First-principles data

monoclinic Ag2CuSn [#11], biaxially strained by -2.4% in the (001) plane
functional: DFT-PBE
remark: doubtful: the k-mesh, or the interpolation on it, may be too coarse
electronic DOS in a window of about ±0.2 eV centered on the Fermi energy: 0.264 states/eV per atom

Ti4S4Te3Se, 2D sheet, strained +1.2% along both in-plane axes
functional: DFT-PBEsol
electron work function: 4.8 eV

monoclinic W2Mo2Ge3Si5 [#6], uniaxial strain ε = +3% along [010]
functional: DFT-PBEsol
lattice parameter a: 4.573 Å
length of lattice vector b: 4.722 Å
cell parameter along the c axis: 7.916 Å
D_calc: 8.918 g/cm^3
mean nearest-neighbour (NN) spacing: 2.595 Å
shortest W–X distance (X in the first shell): 2.589 Å

half-Heusler TbNiSb [#216]
functional: PET-OMat-S (machine-learned potential)
bulk modulus B_0: 95 GPa

VZn2Al [P4/mmm], -2% biaxial strain in the (100) plane
functional: DFT (LDA)
remark: without LO-TO splitting
top zone-centre optical mode: 368 1/cm

tetragonal RuFe2Ni [#123]
functional: TPSS
electronic DOS in a window of about ±0.2 eV centered on the Fermi energy: 1.531 states/eV per atom
spin polarization near the Fermi level: -23.71 %
maximum atom-resolved spin moment: 2.795 Bohr magnetons

GeSe, 2D sheet, uniaxial Δa/a_0 = +3% at fixed transverse dimensions, with a the shortest lattice vector
functional: DFT (LDA)
EA: 3.8 eV

GaAsSe2Te, sheet, on the lattice of ScAsSe2Te
functional: hybrid DFT (HSE06)
remark: doubtful
ionisation energy: 5.9 eV

orthorhombic TiCr3N2 [#44]
functional: PET-OMat-S (machine-learned potential)
remark: doubtful: it relaxed to a cell whose proportions differ from the given one's by over 8%; without LO-TO splitting
top zone-centre optical mode: 695 1/cm

In6GaAlP8 [Pm]
functional: DFT (LDA)
remark: doubtful: it includes the strain energy of another functional's geometry
heat of formation: -0.3 eV per atom

rhombohedral CdCrSe2 [#160], uniaxial strain ε = -1% along [11-20]
functional: DFT-PBEsol
lattice parameter a: 4.155 Å
cell parameter along the c axis: 20.67 Å
D_calc: 5.233 g/cm^3
mean nearest-neighbour (NN) spacing: 2.515 Å
shortest Cd–X distance (X in the first shell): 2.610 Å
maximum distance from Cd to its first-shell neighbors: 2.641 Å

TiNbCo4Al2 [P-4m2], +1% biaxial strain in the (001) plane
functional: DFT-PBE
remark: doubtful: the average over energy may be far from the value at the Fermi level itself, and can even change the other way
electronic DOS in a window of about ±0.2 eV centered on the Fermi energy: 0.921 states/eV per atom

trigonal HfWVC3 [#164], pressurized to 5 GPa
functional: DFT-PBE
relative volume variation: -1.626 %

Ga2AsSb [Pmm2], on the lattice of Al2AsSb
functional: DFT (LDA)
remark: doubtful
average v_F: 9.693 10⁵ m/s

rhombohedral YBiCr2O6 [#146], biaxially strained by +1.2% in the (0001) plane
functional: MACE-MPA-0 (machine-learned potential)
atomic volume: 13 Å3/atom

PbSi2C2Sn [P3m1], -1.5% biaxial strain in the (0001) plane
functional: rev-vdW-DF2
strain perpendicular to the (0001) plane: 0.175 %

trigonal HfTiS4 [#164]
functional: hybrid DFT (HSE06)
calculated lowest direct bandgap: 1.157 eV

rhombohedral ScAgS2 [#160]
functional: DFT-PBE
conduction-band effective mass: 0.67 mₑ

orthorhombic SnGeSi2O8 [#35]
functional: DFT-PBE
atomic volume: 10 Å3/atom

rhombohedral Co3NiCu [#160], uniaxial strain ε = +1.6% along [0001]
functional: DFT-PBE
electronic DOS in a window of about ±0.2 eV centered on the Fermi energy: 0.901 states/eV per atom
spin polarization near the Fermi level: -64.70 %
maximum atom-resolved spin moment: 1.628 Bohr magnetons

tetragonal Ba2CuTlO5 [#123], under biaxial strain of +3% in the (001) plane, other dimensions fixed
functional: DFT-PBE
remark: doubtful
electronic DOS in a window of about ±0.2 eV centered on the Fermi energy: 0.767 states/eV per atom
ΔE vs. the undeformed cell: 16.23 meV/atom

rhombohedral Sb2S3 [#166], biaxially strained by -1% in the (0001) plane
functional: PBE+D3(BJ)
ΔE vs. the undeformed cell: 1.635 meV/atom
mean in-plane stress (negative in compression): -1.118 GPa

NbTa2C3 [P-62m], at 10 GPa
functional: DFT (r2SCAN)
electronic DOS in a window of about ±0.2 eV centered on the Fermi energy: 0.759 states/eV per atom

rhombohedral SnGeSi3 [#160], biaxially strained by +1% in the (0001) plane
functional: MACE-MPA-0 (machine-learned potential)
atomic volume: 24 Å3/atom